Calculated properties

[hybrid DFT (HSE06)] diamond cubic elemental silicon, Bi_Si–Au_Si, charge +1, spin 3/2, about C3v symmetry, nucleus: Si with 4 Si at 2.35 to 2.36 Å, 5.92 Å from the atom with the most spin, mean of 6 alike (remark: the ground state is unsure; the isotropic part lacks core polarization): weakest principal silicon-29 hyperfine coupling = -4.11 MHz, intermediate-magnitude principal value of the ²⁹Si hyperfine tensor = -4.25 MHz, largest-magnitude principal value of the ²⁹Si hyperfine tensor = -8.67 MHz